## Ta2NbW4 [Cm], Hf substituting for Ta (8-fold site), 1 in 8
vdW-DF-cx results
remark: doubtful: it includes the strain energy of another functional's geometry
substitution energy: 0.62 eV

## Ba$_2$F$_2$BrI [P4mm, No. 99], S$_{Br}$, 1-in-4 replacement
HSE06 results
substitution energy: 2.69 eV

## L12 TaCo$_3$ [Pm$\bar{3}$m, No. 221], Si$_{Co}$, 1-in-24 replacement
HSE06 results
remark: doubtful: it includes the strain energy of another functional's geometry
substitution energy: -1.30 eV

## molybdenum mononitride [P6$_3$/mmc, No. 194], Rh$_{Mo}$ (site 1 of 2), 1-in-16 replacement
r2SCAN results
substitution energy: 2.06 eV

## beta-gallium(III) selenide [Cc, No. 9], Ti$_{Ga}$ (site 2 of 2), 1-in-12 replacement
r2SCAN results
substitution energy: -0.57 eV

## β-gallium selenide, Ru$_{Ga}$, 1-in-16 replacement
PET-OMat-S+D3(BJ) (machine-learned potential) results
substitution energy: 2.68 eV

## PdRhSe$_3$ [R$\bar{3}$, No. 148], Sc$_{Rh}$, 1-in-6 replacement
r2SCAN-L results
remark: doubtful: it includes the strain energy of another functional's geometry
substitution energy: -2.66 eV

## indium monotelluride [Fm$\bar{3}$m, No. 225], Sn$_{In}$, 1-in-16 replacement
PBEsol results
substitution energy: 0.12 eV

## BaMgLa$_2$O$_5$ [Immm, No. 71], K$_{Ba}$, 1-in-5 replacement
PET-OMAD-S (machine-learned potential) results
substitution energy: 2.55 eV

## rock-salt scandium nitride, Se$_{Sc}$, 1-in-27 replacement
PBEsol results
substitution energy: 7.11 eV

## Mg$_4$Rh$_2$AuCu [R$\bar{3}$m, No. 166], Cd$_{Mg}$ (14-fold site), 1-in-16 replacement
HSE06 results
remark: doubtful: it includes the strain energy of another functional's geometry
substitution energy: 0.56 eV

## Nb$_2$Ru$_6$B [Fm$\bar{3}$m, No. 225], Ti$_{Nb}$, 1-in-8 replacement
r2SCAN+SOC results
substitution energy: -0.11 eV

## Al$_4$P$_3$As [P$\bar{4}$m2, No. 115], Sn$_{Al}$ (next to 4 P), 1-in-16 replacement
optB86b-vdW results
remark: doubtful: it includes the strain energy of another functional's geometry
substitution energy: 2.03 eV

## Pb$_4$SSe$_3$ [P$\bar{1}$, No. 2], Te$_{S}$, 1-in-4 replacement
HSE06 results
remark: doubtful: it includes the strain energy of another functional's geometry
substitution energy: 0.36 eV

## Pt2CuAl [P4/mmm], Ta substituting for Al, 1 in 8
optB88-vdW results
remark: doubtful: it includes the strain energy of another functional's geometry
substitution energy: 0.74 eV

## SrRhZnIn [R3m, No. 160], Ir$_{Rh}$, 1-in-8 replacement
r2SCAN+SOC results
remark: doubtful: it includes the strain energy of another functional's geometry
substitution energy: 0.28 eV

## Hg$_3$Zn$_3$SeTe$_5$ [Pm, No. 6], Au$_{Hg}$ (site 3 of 3), 1-in-6 replacement
LDA results
remark: doubtful: it includes the strain energy of another functional's geometry
substitution energy: 0.62 eV

## CsSnSb [P3m1, No. 156], Te$_{Sb}$, 1-in-9 replacement
PBEsol results
remark: doubtful
substitution energy: -0.12 eV

## Co5NiAg2 [Cm], In substituting for Ag (next to 2 Ag and 11 Co), 1 in 6
r2SCAN results
remark: doubtful: it includes the strain energy of another functional's geometry
substitution energy: -0.54 eV

## CuInSiTe$_4$ [I$\bar{4}$, No. 82], Se$_{Te}$, 1-in-20 replacement
r2SCAN+SOC results
remark: doubtful: it includes the strain energy of another functional's geometry
substitution energy: -0.43 eV

## Hf$_3$ZrN$_2$ [C2/m, No. 12], O$_{N}$ (next to 4 Hf and 2 Zr), 1-in-12 replacement
SevenNet-0 (machine-learned potential) results
substitution energy: -0.85 eV

## Ta$_4$WSe$_{10}$, Sb$_{Ta}$ (site 4 of 4) in a sheet, 1-in-8 replacement
vdW-DF2 results
remark: doubtful: it includes the strain energy of another functional's geometry
substitution energy: 2.77 eV

## CaRhGa$_3$ [I4mm, No. 107], Li$_{Ga}$ (8-fold site), 1-in-15 replacement
HSE06 results
substitution energy: 0.59 eV

## SrAgCu [I$\bar{4}$m2, No. 119], Pt$_{Cu}$, 1-in-10 replacement
r2SCAN results
substitution energy: -1.44 eV